| formula | space group | system | theory | remark | result |
|---|---|---|---|---|---|
| Pd13Si2 | P-1 | (010) surface, 12.0 Å film | HSE | - | calculated energy band gap 0.0 eV |
| AsPd2Te(010) surface | P21/c, no. 14 | 16.1 Å slab | GGA-PBEsol | - | density of states within about 0.2 eV of the Fermi energy 0.506 states/eV per atom |
| Ge2Ni3Si2Zr | Pm, no. 6 | Ni_Zr (q = 0), 32 atoms per supercell | MGGAC | - | density of states within about 0.4 eV of the Fermi energy 0.466 states/eV per atom |
| AuBiCa | Cmc21, no. 36 | v_Au (q = 0), 24-site supercell, all Δμ = 0 relative to the elemental phases | HSE | doubtful: it includes the strain energy of another functional's geometry | E_f 0.5 eV |
| Ba3Ca2Sr(110) surface | P4/mmm, no. 123 | 13.2 Å slab | HSE | - | WF 2.3 eV |
| SiTe (silicon monotelluride) | Cmc21, no. 36 | - | rVV10 | - | G_VRH 17.22 GPa; polycrystalline Young's modulus (Hill) 43.40 GPa; Hill-averaged Poisson ratio 0.260 |
| Nb2Pt5Rh5(100) surface | C2/m, no. 12 | 10.4 Å slab | HSE | - | WF 4.5 eV |
| Sr3Ca3HfO8 | C2/m | - | DFT-LDA | - | electron effective mass m* 0.66 m₀ |